{"compound": "siloxane-terminated α-quartz SiO₂(0001)", "system": "band of the symmetric C-H stretch of CH3 bonded to Si (3 modes per cell) at the reacting site after the step SiMe3(NMe2) → SiMe3* + NMe2*, 1.4 nm² cell", "method": "rev-vdW-DF2", "remark": "such values missed their lab check in r2SCAN+rVV10; the product may have lower forms", "ω_harm (intensity-weighted mean) [cm⁻¹]": 2940}